Calculated properties

GGA-PBEsol run on CaAu2Cd, (110) film, about 7 Å thick (remark: doubtful) finished: mean density of states in a window of roughly ±0.2 eV centred on EF = 0.440 states/eV per atom
GGA-PBE run on Li4GeS2O2 (No. 63) finished: heat of formation = -1.4 eV per atom